Crystal  Case  Method  Remark  Energy relative to the initial state at s = 2.42 Å [meV per 5-atom cell]  Energy relative to the initial state at s = 2.78 Å [meV per 5-atom cell]  Energy relative to the initial state at s = 3.13 Å [meV per 5-atom cell]  Energy relative to the initial state at s = 3.42 Å [meV per 5-atom cell]  Energy relative to the initial state at s = 3.88 Å [meV per 5-atom cell]  Energy relative to the initial state at s = 4.24 Å [meV per 5-atom cell]
single-layer AlInSeTe<sub>2</sub> with the α-In<sub>2</sub>Se<sub>3</sub> structure, layer sequence Te–Al–Se–In–Te from the bottom  fixed-cell uniform reversal beginning at 4-fold metal down, 6-fold up, s measured as path length over all atoms, polar form with bottom 4-fold metal  r2SCAN+rVV10  not checked against measurements  240.9  288.7  331.1  346.1  328.5  306.8